{"compound": "Al3NP2", "space_group": "P63mc", "system": "at 7.5 GPa", "method": "DFT-HSE06", "mean atomic volume [A^3/atom]": 15.8}
{"compound": "cubic Mg2 Sc1 Zn1", "space_group": "F-43m", "method": "DFT (LDA)", "electronic density of states near the Fermi level (within about 0.2 eV) [states/eV per atom]": 0.445, "Fermi velocity averaged over the Fermi surface [10⁵ m/s]": 5.735}
{"compound": "rhombohedral Cs1 K1 Se1", "space_group": "R-3m", "method": "DFT-r2SCAN", "cell length a [Å]": 5.659, "c [Å]": 28.54, "density [g/cc]": 3.160, "⟨d_NN⟩ [Å]": 3.365}
{"compound": "tetragonal Pd1 Sb3 Zr2", "space_group": "P-4m2", "method": "vdW-DF3-opt2", "mean atomic volume [A^3/atom]": 22.3}
{"compound": "cubic Bi1 In4 Sb3", "space_group": "P-43m", "system": "ε_[001] = +0.8%, uniaxial", "method": "DFT-r2SCAN", "density [g/cc]": 5.936, "⟨d_NN⟩ [Å]": 2.857, "minimum distance from Bi to its nearest neighbors [Å]": 2.900, "maximum distance from Bi to its first-shell neighbors [Å]": 2.900, "mean transverse strain ε_trans [%]": -0.292}
{"compound": "trigonal I6 Mg2 V1", "space_group": "P-31m", "method": "DFT (LDA)", "E_form [eV/atom]": -1.20}
{"compound": "Be2Al2Si2P5N", "space_group": "P1", "system": "-2.4% uniaxial strain along [100]", "method": "DFT-PBEsol", "mean atomic volume [A^3/atom]": 15.6}
{"compound": "Ru2Ni", "space_group": "I4/mmm", "method": "MACE-MPA-0 (machine-learned potential)", "mean atomic volume [A^3/atom]": 13.1}
{"compound": "orthorhombic ordered Cd0.25Hg0.75S0.5Te0.5", "space_group": "Amm2", "method": "DFT-PBEsol", "mean atomic volume [A^3/atom]": 29.6}
{"compound": "TiCrSe2", "space_group": "P-31m", "method": "DFT (LDA)", "remark": "doubtful", "magnetic moment [Bohr magnetons per atom]": 0.54}
{"compound": "monoclinic O7 Ti2 Tl2", "space_group": "C2/m", "method": "DFT-r2SCAN", "orientationally averaged effective hole mass (harmonic average) [m_0]": 1.428, "highest Gamma-point phonon wavenumber of the calculated cell [cm^-1]": 849.5}
{"compound": "rhombohedral Au1 Ga2 La1", "space_group": "R-3m", "system": "+1.5% (0001) biaxial strain", "method": "AM05", "electronic density of states near the Fermi level (within about 0.2 eV) [states/eV per atom]": 0.462, "Fermi velocity averaged over the Fermi surface [10⁵ m/s]": 5.362, "total energy per atom referenced to zero strain [meV per atom]": 4.597, "mean in-plane stress (negative in compression) [GPa]": 2.430}